CH3CH2OH* dissociation to CH3CHOH* + H* on CH2CHCHCH2/Mo(110) with 1.8 CH2CHCHCH2 species/nm², 1.12 nm² surface supercell
functional: harmonic transition-state theory on optB88-vdW//rev-vdW-DF2
remark: the same calculation in rev-vdW-DF2 missed its lab check on clean surfaces' barriers
log10 k_fwd (s⁻¹) at 200 °C: 6.3
log10 k_fwd (s⁻¹) at 300 °C: 7.4
log10 k_fwd (s⁻¹) at 400 °C: 8.3
log10 of the reverse rate coefficient in s⁻¹ per surface site at 300 °C, for unit coverages of the reacting species: 3.4

the reaction N2H4* + O* → NH2NH* + OH* on Ru(0001) precovered with 9.8 O per nm², 1.02 nm² cell
functional: harmonic transition-state theory on RPBE//rev-vdW-DF2
remark: the layer rearranges into a higher form than its reference, and a lower one may exist
log10(k_f/s⁻¹) at 200 °C, per site at unit coverages: 4.0
log10(k_f/s⁻¹) at 300 °C, per site at unit coverages: 5.5
log10(k_f/s⁻¹) at 400 °C, per site at unit coverages: 6.6
log10 of the reverse rate coefficient in s⁻¹ per surface site at 300 °C, for unit coverages of the reacting species: 4.5